1. GaN(10-10) with one OH on each top Ga and one H on each top N, after adsorption of 1.0 HF per nm², periodic surface cell, 0.99 nm² in area: r2SCAN+rVV10 (remark: a rebuilt layer, which a real surface needn't reach; from a provisional projection) mean H-N ICOHP for added H bonded to 1 N -8.80 eV, mean ICOBI per H–N bond, added H with 1 N neighbors 0.89